First-principles data

crystal, case, theory, remark, tr(ε∞)/3
"Pca2₁ ZrO2 with 18.8% Dy on cation sites, compensated by vacancies on 4.69% of O sites", "fully relaxed, single Zr26Dy6O61 SQS", r2SCAN+rVV10, not checked against measurements; the polar phase is strongly distorted; a more distorted form of the stress-free polar phase is lower, 4.83
ZrO2:Sn (12.5 cat%) in the monoclinic P21/c phase, "fully relaxed, single Zr28Sn4O64 SQS", r2SCAN meta-GGA, not checked against measurements, 4.80
"tetragonal P42/nmc phase of ZrO2 with Gd (12.5% of cation sites) and Ti (6.25% of cation sites), charge-balanced by vacancies on 3.12% of the O sublattice", "fully relaxed, single Zr26Gd4Ti2O62 SQS", HSE06 hybrid DFT, "not checked against measurements; the tetragonal cell is distorted, and is tetragonal only on average; the cell is held, and may deform if free", 4.66
"tetragonal P42/nmc phase of HfO2 with La (3.12% of cation sites) and Al (3.12% of cation sites), charge-balanced by vacancies on 1.56% of the O sublattice", "fully relaxed, single Hf30LaAlO63 SQS", HSE06 hybrid DFT, "not checked against measurements; the tetragonal cell is distorted, and is tetragonal only on average", 4.41
Ti-doped tetragonal ZrO2 (P42/nmc) with 6.25% of the cation sites substituted, "-3% biaxial strain relative to the polar phase's (001) plane, lowest-energy orientation for this phase, one Zr30Ti2O64 SQS cell", DFT-LDA, not checked against measurements, 5.67
charge-compensated Ca-doped tetragonal Hf0.5Zr0.5O2 (P42/nmc) with Ca on 3.12% of cation sites and vacancies on 1.56% of O sites, "+2% biaxial strain relative to the polar phase's (111) plane, lowest-energy orientation for this phase, one Zr16Hf15CaO63 SQS cell", r2SCAN meta-GGA, "not checked against measurements; the tetragonal cell is distorted, and is tetragonal only on average", 4.79
tetragonal (P42/nmc) ZrO2 with Sr on 6.25% of the cation sites and compensating vacancies on 3.12% of the O sites, "clamped to the polar phase's (111) plane at +2% biaxial strain, in its own lowest orientation, one quasi-random Zr30Sr2O62 cell", DFT (PBEsol), "not checked against measurements; the tetragonal cell is distorted, and is tetragonal only on average; the atoms moved further after the cell was relaxed, which leaves some stress", 5.33
tetragonal (P42/nmc) Hf0.5Zr0.5O2 with Ge on 6.25% of the cation sites and uncompensated vacancies on 3.12% of the O sites, "stress-free, one quasi-random Hf15Zr15Ge2O62 cell", r2SCAN meta-GGA, "not checked against measurements; the tetragonal cell is distorted, and is tetragonal only on average; the cell is held, and may deform if free", 4.94
charge-compensated Mg-doped tetragonal ZrO2 (P42/nmc) with Mg on 6.25% of cation sites and vacancies on 3.12% of O sites, "fully relaxed, single Zr30Mg2O62 SQS", r2SCAN+rVV10, not checked against measurements, 4.95
charge-compensated Mg-doped tetragonal HfO2 (P42/nmc) with Mg on 3.12% of cation sites and vacancies on 1.56% of O sites, "0% biaxial strain relative to the polar phase's (111) plane, lowest-energy orientation for this phase, one Hf31MgO63 SQS cell", r2SCAN meta-GGA, "not checked against measurements; the tetragonal cell is distorted, and is tetragonal only on average", 4.64
tetragonal (P42/nmc) HfO2 with Mn on 9.38% of the cation sites and compensating vacancies on 4.69% of the O sites, "stress-free, one quasi-random Hf29Mn3O61 cell", DFT (PBEsol), "not checked against measurements; the tetragonal cell is distorted, and is tetragonal only on average", 5.18
HfO2:Sn (12.5 cat%) in the monoclinic P21/c phase, "fully relaxed, single Hf28Sn4O64 SQS", DFT (PBEsol), not checked against measurements, 4.96
ZrO2 with the monoclinic P21/c structure and dual cation substitution by Sr (3.12%) and Ta (6.25%), "fully relaxed, single Zr29Ta2SrO64 SQS", HSE06 hybrid DFT, not checked against measurements, 4.52
HfO2 in the monoclinic P21/c phase with cation-site fractions of 12.5% La and 6.25% Ge and a compensating O-site vacancy fraction of 3.12%, "fully relaxed, single Hf26La4Ge2O62 SQS", r2SCAN meta-GGA, not checked against measurements; the monoclinic phase is strongly distorted, 4.49
charge-compensated Mn-doped tetragonal ZrO2 (P42/nmc) with Mn on 3.12% of cation sites and vacancies on 1.56% of O sites, "fully relaxed, single Zr31MnO63 SQS", DFT-LDA, not checked against measurements, 5.62
"La,Cl-codoped t-ZrO2 (P42/nmc) with 3.12% La on the cation sublattice and 1.56% Cl on the anion sublattice", "fully relaxed, single Zr31LaO63Cl SQS", DFT-LDA, "not checked against measurements; the tetragonal cell is distorted, and is tetragonal only on average", 5.55
charge-compensated Nd-doped tetragonal ZrO2 (P42/nmc) with Nd on 12.5% of cation sites and vacancies on 3.12% of O sites, "fully relaxed, single Zr28Nd4O62 SQS", r2SCAN meta-GGA, not checked against measurements, 4.97
Si-doped tetragonal ZrO2 (P42/nmc) with 6.25% of the cation sites substituted, "-1% biaxial strain relative to the polar phase's (111) plane, lowest-energy orientation for this phase, one Zr30Si2O64 SQS cell", DFT (PBEsol), not checked against measurements, 5.42
tetragonal (P42/nmc) Hf0.5Zr0.5O2 with Y on 6.25% of the cation sites and Ta on 6.25% of the cation sites, "clamped to the polar phase's (001) plane at 0% biaxial strain, in its own lowest orientation, one quasi-random Hf14Zr14Y2Ta2O64 cell", DFT-LDA, not checked against measurements, 5.36
charge-compensated Y-doped tetragonal HfO2 (P42/nmc) with Y on 6.25% of cation sites and vacancies on 1.56% of O sites, "-1% biaxial strain relative to the polar phase's (111) plane, lowest-energy orientation for this phase, one Hf30Y2O63 SQS cell", DFT-LDA, "not checked against measurements; the tetragonal cell is distorted, and is tetragonal only on average", 5.13
undoped tetragonal Hf0.75Zr0.25O2 (P42/nmc) with charge-uncompensated vacancies on 1.56% of O sites, "fully relaxed, single Hf24Zr8O63 SQS", DFT-LDA, not checked against measurements, 5.53
polar orthorhombic (Pca21) ZrO2 with Mn on 6.25% of the cation sites and compensating vacancies on 3.12% of the O sites, "stress-free, one quasi-random Zr30Mn2O62 cell", r2SCAN+rVV10, not checked against measurements, 5.01
polar orthorhombic (Pca21) ZrO2 with In on 6.25% of the cation sites and Ta on 6.25% of the cation sites, "stress-free, one quasi-random Zr28In2Ta2O64 cell", r2SCAN meta-GGA, not checked against measurements, 5.04
charge-compensated Y-doped tetragonal Hf0.5Zr0.5O2 (P42/nmc) with Y on 6.25% of cation sites and vacancies on 1.56% of O sites, "+3% biaxial strain relative to the polar phase's (001) plane, lowest-energy orientation for this phase, one Hf15Zr15Y2O63 SQS cell", DFT-LDA, "not checked against measurements; the tetragonal cell is distorted, and is tetragonal only on average", 5.08
"Pca2₁ Hf0.5Zr0.5O2 with 6.25% Y on cation sites, compensated by vacancies on 1.56% of O sites", "fully relaxed, single Hf15Zr15Y2O63 SQS", DFT (PBEsol), not checked against measurements, 5.24
tetragonal (P42/nmc) ZrO2 with Ge on 6.25% of the cation sites, "clamped to the polar phase's (111) plane at -2% biaxial strain, in its own lowest orientation, one quasi-random Zr30Ge2O64 cell", r2SCAN+rVV10, not checked against measurements, 5.00
Sn-doped tetragonal HfO2 (P42/nmc) with 6.25% of the cation sites substituted, "+2% biaxial strain relative to the polar phase's (111) plane, lowest-energy orientation for this phase, one Hf30Sn2O64 SQS cell", DFT-LDA, "not checked against measurements; the tetragonal cell is distorted, and is tetragonal only on average", 5.11
"tetragonal P42/nmc phase of HfO2 with Gd (12.5% of cation sites) and Ge (6.25% of cation sites), charge-balanced by vacancies on 3.12% of the O sublattice", "fully relaxed, single Hf26Gd4Ge2O62 SQS", DFT-LDA, "not checked against measurements; the tetragonal cell is distorted, and is tetragonal only on average", 5.04
charge-compensated La-doped tetragonal ZrO2 (P42/nmc) with La on 6.25% of cation sites and vacancies on 1.56% of O sites, "0% biaxial strain relative to the polar phase's (001) plane, lowest-energy orientation for this phase, one Zr30La2O63 SQS cell", r2SCAN+rVV10, not checked against measurements, 5.02
charge-compensated Sr-doped tetragonal ZrO2 (P42/nmc) with Sr on 3.12% of cation sites and vacancies on 1.56% of O sites, "fully relaxed, single Zr31SrO63 SQS", r2SCAN meta-GGA, not checked against measurements, 5.01
"Y-substituted HfO2 in the monoclinic P21/c structure (12.5% of cation sites, filled layer by layer in adjacent planes normal to the polar phase's c axis) with charge-balancing vacancies on 3.12% of the O sublattice", fully relaxed Hf28Y4O62 supercell, DFT (PBEsol), not checked against measurements, 4.84
Mo-doped t-ZrO2 (P42/nmc) with 12.5% of cation sites substituted and 6.25% of cation sites vacant for charge compensation, "fully relaxed, single Zr26Mo4O64 SQS", r2SCAN+rVV10, "not checked against measurements; the tetragonal cell is distorted, and is tetragonal only on average", 5.20